First-principles data

## MgGa2SnN4 (space group I-42m), substitutional vanadium impurity at the Sn site, 1 of 4 replaced
HSE06 hybrid DFT results
remark: doubtful
calculated largest eigenvalue gap in the neighborhood of the Fermi level: 1.613 eV
total magnetic moment per cell: 1 μB

## NbCoAs (space group Pnma), (010) surface, 7.4 Å film
vdW-DF2 results
remark: doubtful: it includes the strain energy of another functional's geometry
surface formation energy: 1.30 J m⁻²